Compound	Case	Method	Remark	Bond length O-Si [Å]	Bond length O-Hf (to the adsorbate) [Å]
α-cristobalite SiO2(101) slab with single (Q3) silanols at a coverage of 4.9 nm⁻²	surface O atom (bonded to Si, and to Hf of the adsorbate; 0.4 Å below the adsorbate-free surface's top heavy atom) beside the adsorbed product of the step O-Hf(C5H5)(NMe2)(OH)* + H2O → O-Hf(C5H5)(OH)2* + HNMe2 (earlier: HfCp(NMe2)3 binds at O-H and loses NMe2 as HNMe2, then H2O replaces the grafted group's NMe2 with OH, releasing HNMe2), surface coverage 0.61 nm⁻²	r2SCAN+rVV10	the product may have lower forms	1.60	1.94